With LDA, we obtain for monoclinic Ta4SbS7 in #12 (short dopant–dopant distance) (remark: doubtful: it includes the strain energy of another functional's geometry) a pair interaction energy (negative = attractive) of 0.099 eV.
With HSE06, we obtain for monoclinic Cd3Zn13Au2Se12Te6 in #8 (pair in the middle configuration) (remark: doubtful: it includes the strain energy of another functional's geometry) a pair interaction energy (negative = attractive) of -0.317 eV.
Calculations on Ta7Nb7V7C12P2 in P1 (middle pair) with SG4 (remark: doubtful: it includes the strain energy of another functional's geometry) yield a pair interaction energy (negative = attractive) of 0.002 eV.
With GFN1-xTB (tight binding), we obtain for orthorhombic PdW15 in #65 (pair in the middle configuration) (remark: doubtful: it includes the strain energy of another functional's geometry) a pair interaction energy (negative = attractive) of 0.206 eV.
With r²SCANh, we obtain for triclinic Cs2Fe2TeI7 in #1 (pair in the middle configuration) (remark: not the ground state; doubtful: it includes the strain energy of another functional's geometry) a pair interaction energy (negative = attractive) of -0.756 eV.
With PBEsol, we obtain for Cu4Zn2Sn2CSe7 in P1 (close pair) (remark: doubtful) a pair interaction energy (negative = attractive) of 0.057 eV.
Calculations on triclinic B24C5As in #1 (short dopant–dopant distance) with vdW-DF3-opt1 (remark: doubtful: it includes the strain energy of another functional's geometry) yield a pair interaction energy (negative = attractive) of 0.557 eV.
With r2SCAN, we obtain for triclinic BGe5N8 in #1 (dopants far apart) (remark: doubtful: the reference from which the result counts may be unsound) a pair interaction energy (negative = attractive) of -0.270 eV.
Calculations on Cd4Zn4SeO7 in R3m (far pair) with PBEsol yield a pair interaction energy (negative = attractive) of -0.796 eV.
With r²SCAN+SOC, we obtain for orthorhombic Ir14PtAl3 in #65 (pair in the middle configuration) (remark: doubtful: it includes the strain energy of another functional's geometry) a pair interaction energy (negative = attractive) of -0.015 eV.
Calculations on Ti2Nb6GaB7 in Cm (far pair) with SevenNet-l3i5 (machine-learned potential) yield a pair interaction energy (negative = attractive) of -0.024 eV.
Calculations on Gd6AsO8 in Cm (close pair) with r2SCAN (remark: doubtful: the cells may differ in a second way, such as a distortion that only some of them made, so their differences needn't come from the stated change) yield a pair interaction energy (negative = attractive) of -7.506 eV.
Calculations on orthorhombic Cd6Hg2PS7 in #35 (pair in the middle configuration) with PBEsol yield a pair interaction energy (negative = attractive) of 0.020 eV.
With MACE-MPA-0 (machine-learned potential), we obtain for triclinic PdB11Si4 in #1 (short dopant–dopant distance) a pair interaction energy (negative = attractive) of -1.747 eV.
Calculations on monoclinic HfIn7Bi8 in #5 (short dopant–dopant distance) with r2SCAN (remark: doubtful: it includes the strain energy of another functional's geometry) yield a pair interaction energy (negative = attractive) of 0.509 eV.
With PBEsol, we obtain for triclinic Ru4Al7Sb in #1 (pair in the middle configuration) (remark: doubtful: the cells may differ in a second way, such as a distortion that only some of them made, so their differences needn't come from the stated change) a pair interaction energy (negative = attractive) of -0.564 eV.
With PBEsol, we obtain for orthorhombic La2Nb25C27 in #71 (short dopant–dopant distance) (remark: doubtful) a pair interaction energy (negative = attractive) of -0.843 eV.
Calculations on triclinic Hf13Re2Te10 in #1 (short dopant–dopant distance) with CHGNet 0.3.0 (machine-learned potential) (remark: doubtful: it includes the strain energy of another functional's geometry) yield a pair interaction energy (negative = attractive) of 0.834 eV.
With HSE06, we obtain for monoclinic Ti6O11Cl in #8 (dopants far apart) (remark: doubtful: it includes the strain energy of another functional's geometry) a pair interaction energy (negative = attractive) of 1.350 eV.
With HSE06, we obtain for trigonal Si10C9Br in #156 (pair in the middle configuration) (remark: doubtful: it includes the strain energy of another functional's geometry) a pair interaction energy (negative = attractive) of -0.812 eV.
With LDA, we obtain for trigonal Cd9Al2Zn13O24 in #143 (dopants far apart) (remark: doubtful: it includes the strain energy of another functional's geometry) a pair interaction energy (negative = attractive) of 1.072 eV.
Calculations on Ta9Re2Si16 in P1 (close pair) with r²SCAN+SOC (remark: doubtful: it includes the strain energy of another functional's geometry) yield a pair interaction energy (negative = attractive) of -1.278 eV.
Calculations on triclinic Sr9LaPd4In2 in #1 (short dopant–dopant distance) with PBEsol (remark: doubtful: the reference from which the result counts may be unsound) yield a pair interaction energy (negative = attractive) of 0.049 eV.
Calculations on monoclinic CaSb7Te6 in #6 (short dopant–dopant distance) with SOGGA (remark: doubtful: it includes the strain energy of another functional's geometry) yield a pair interaction energy (negative = attractive) of 0.179 eV.